{"compound": "ZrRuIr₂", "space_group": "P4/mmm, #123", "method": "PBEsol", "average volume per atom [Å³ per atom]": 15.1}
{"compound": "AuCoS2", "space_group": "R-3m", "system": "Mn substituting for Co, 1 in 7", "method": "r2SCAN", "cell spin magnetic moment [μ_B]": 3.999, "maximum local spin moment [μ_B]": 3.653}
{"compound": "Mg₆ZnAl", "space_group": "P-6m2, #187", "system": "Ge dopant on an Al site, 1 out of 6", "method": "optPBE-vdW", "remark": "doubtful: it includes the strain energy of another functional's geometry", "energy of substitution [eV]": -0.26}
{"compound": "RbKCaH4", "space_group": "I4mm", "system": "(100) surface, 4.4 Å film", "method": "LDA", "remark": "doubtful: it includes the strain energy of another functional's geometry", "surface energy γ [J/m²]": 0.36}
{"compound": "CaPtP(110) slab", "space_group": "Pmc2₁, #26", "system": "3.8-Å-thick slab", "method": "rev-vdW-DF2", "remark": "doubtful: it includes the strain energy of another functional's geometry", "surface energy γ [J/m²]": 1.19}
{"compound": "La₂Y₂Sc₂O₉", "space_group": "Cm, #8", "system": "Ti dopant on an Y site (5-fold site), 1 out of 4", "method": "LDA+U", "cell spin magnetic moment [μ_B]": 1, "maximum local spin moment [μ_B]": 0.124}
{"compound": "Zr4C2SbS", "space_group": "P-6m2", "system": "Sc substituting for Zr (site 1 of 2), 1 in 16", "method": "PET-OMat-S (machine-learned potential)", "energy of substitution [eV]": -0.03}
{"compound": "Ta₇VC₈", "space_group": "P-1, #2", "method": "r2SCAN", "near-Fermi-level density of states (DOS, window half-width ≈ 0.4 eV) [states/eV per atom]": 0.340}
{"compound": "InAl₃N₃P", "space_group": "Pm, #6", "system": "neutral P-on-N antisite (site 3 of 3), cell size N_atoms = 32", "method": "HSE06", "calculated largest energy gap near the Fermi level [eV]": 1.118, "calculated E_LUMO − E_HOMO [eV]": 1.118}
{"compound": "SrRhO₆I(11-20) slab", "space_group": "P312, #149", "system": "5.2-Å-thick slab", "method": "HSE06", "IP [eV]": 6.71}
{"compound": "ZrPd₁₂Bi₃", "space_group": "P4/mmm, #123", "system": "neutral O at an interstitial site, cell size N_atoms = 32", "method": "HSE06", "near-Fermi-level density of states (DOS, window half-width ≈ 0.4 eV) [states/eV per atom]": 0.378}
{"compound": "BaPtGa", "space_group": "P4/nmm", "system": "(100) surface, 6.9 Å film", "method": "rev-vdW-DF2", "work function φ [eV]": 3.04}
{"compound": "Zr₂NbSb", "space_group": "P4/mmm, #123", "method": "N12", "average volume per atom [Å³ per atom]": 20.4}
{"compound": "Sr₂Pd₄GeBi₃", "space_group": "P-4m2, #115", "system": "neutral Pd-on-Bi antisite (5-fold site), cell size N_atoms = 30", "method": "r2SCAN", "mean outward displacement of first-shell atoms from the defect site [Å]": -0.156, "maximum atomic displacement in the host lattice [Å]": 0.254}
{"compound": "RhPt2Bi4", "space_group": "C2/m", "system": "(001) surface, 18.2 Å film", "method": "MS1", "remark": "doubtful: it includes the strain energy of another functional's geometry", "surface energy γ [J/m²]": 1.09}
{"compound": "La4PdSn3", "space_group": "Pmm2", "system": "neutral Sn-on-La antisite (next to 2 La, 2 Pd and 5 Sn), 32-atom cell", "method": "PBEsol", "near-Fermi-level density of states (DOS, window half-width ≈ 0.4 eV) [states/eV per atom]": 0.909}
{"compound": "delta-hafnium(III) nitride", "system": "Cl dopant on a N site, 1 out of 27", "method": "r2SCAN", "near-Fermi-level density of states (DOS, window half-width ≈ 0.4 eV) [states/eV per atom]": 0.313}
{"compound": "NaCl-type thorium nitride", "method": "LDA (VWN)", "near-Fermi-level density of states (DOS, window half-width ≈ 0.2 eV) [states/eV per atom]": 0.495, "Fermi velocity averaged over the Fermi surface [10⁵ m/s]": 6.998}
{"compound": "InAs (indium monoarsenide)", "space_group": "P4₂/mnm, #136", "system": "(001) surface, 6.5-Å-thick slab", "method": "WC", "remark": "doubtful: it includes the strain energy of another functional's geometry", "surface energy γ [J/m²]": 0.53, "lab value": "InAs (F-43m): surface energy = 0.43 J/m² (single crystal, (110) face, indentation)"}
{"compound": "Ca₂MgAsSb(100) slab", "space_group": "Cmc2₁, #36", "system": "6.6-Å-thick slab", "method": "r2SCAN+D3(BJ)", "IP [eV]": 3.95}
{"compound": "Ni₃Sn₂Sb(110) slab", "space_group": "Cmcm, #63", "system": "17.7-Å-thick slab", "method": "HSE06", "near-Fermi-level density of states (DOS, window half-width ≈ 0.2 eV) [states/eV per atom]": 0.392}
{"compound": "Sn₂S₂SeTe", "space_group": "Pm, #6", "system": "freestanding sheet, thickness 1 layer", "method": "HSE12", "calculated smallest direct gap [eV]": 0.797}
{"compound": "Mn₂ReCdGe₂", "space_group": "Cccm, #66", "method": "MACE-MPA-0 (machine-learned potential)", "average volume per atom [Å³ per atom]": 17.4}
{"compound": "Zr4GaSnN2", "space_group": "P-6m2", "system": "neutral Zr interstitial, 32-atom cell, from the pure elements", "method": "HSE06", "remark": "doubtful: it includes the strain energy of another functional's geometry", "formation enthalpy [eV]": 1.87}
{"compound": "Cu3Sn", "space_group": "Pm-3m", "method": "rMS-RPBEl", "remark": "doubtful: it includes the strain energy of another functional's geometry", "E_form [eV per atom]": 0.01, "lab value": "Cu3Sn (phase not stated): formation enthalpy = -0.0867 eV/atom"}
{"compound": "Sc₆Al₂PO₁₁", "space_group": "P1, #1", "system": "dopant pair: middle", "method": "HSEsol", "remark": "doubtful: it includes the strain energy of another functional's geometry", "pair interaction energy (negative = attractive) [eV]": -3.425}
{"compound": "MnFe₂Ni₂", "space_group": "P4/mmm, #123", "method": "MACE-MPA-0 (machine-learned potential)", "remark": "doubtful: it relaxed to a cell whose proportions differ from the given one's by over 8%", "elastic stiffness coefficient c44 [GPa]": 124.7, "Poisson's ratio (Voigt–Reuss–Hill average)": 0.256, "aggregate compressional wave velocity VP [km/s]": 5.721, "transverse elastic wave velocity in the polycrystal [km/s]": 3.278, "θD from the mean sound velocity [K]": 482.1}
{"compound": "As₃PTe₆", "space_group": "Cm, #8", "method": "vdW-DF3-opt1", "average volume per atom [Å³ per atom]": 27.2}
{"compound": "MgY₂S₄", "space_group": "Cmc2₁, #36", "system": "neutral Y vacancy (6-fold site), cell size N_atoms = 28", "method": "PBEsol", "mean outward displacement of first-shell atoms from the defect site [Å]": 0.007, "maximum atomic displacement in the host lattice [Å]": 0.163}
{"compound": "Sn₃AsTe₂(110) slab", "space_group": "I4/mmm, #139", "system": "12.1-Å-thick slab", "method": "PBEsol", "remark": "doubtful", "near-Fermi-level density of states (DOS, window half-width ≈ 0.2 eV) [states/eV per atom]": 0.446}
{"compound": "ordered PbS₀.₈Se₀.₂(110) slab", "space_group": "I4/m, #87", "system": "13.3-Å-thick slab", "method": "r2SCAN", "calculated E_gap [eV]": 1.48}
{"compound": "Sr6ZnBi2", "space_group": "P-62m", "system": "(10-10) surface, 22.9 Å film", "method": "PBEsol", "surface energy γ [J/m²]": 0.46}